First-principles data

Task: estimate the DFT-r2SCAN result for Al9CuSc2 (P4/mmm).
Answer: magnitude of C_Q(Cu) 5.23 MHz and position of the highest-frequency peak in the copper NQR spectrum 2.62 MHz

Task: estimate the DFT-r2SCAN result for CuPdV (P4/nmm).
Answer: magnitude of C_Q(Pd) 119 MHz, position of the highest-frequency peak in the palladium NQR spectrum 35.8 MHz and copper electric field gradient (V_zz) -0.03 ×10²¹ V/m²

Task: estimate the r2SCAN+rVV10 result for CeScSb (I4/mmm).
Answer: magnitude of C_Q(Sb) 12.0 MHz and position of the highest-frequency peak in the antimony NQR spectrum 3.61 MHz

Q: What does DFT-r2SCAN give for NiVLaP2 (I-4m2)?
A: The magnitude of C_Q(V) is 1.10 MHz, the position of the highest-frequency peak in the vanadium NQR spectrum is 0.236 MHz, the nickel electric field gradient (V_zz) is 1.85 ×10²¹ V/m², the asymmetry parameter of the electric field gradient at Ni is 0.00, the magnitude of C_Q(Ni) is 7.24 MHz and the position of the highest-frequency peak in the nickel NQR spectrum is 3.62 MHz.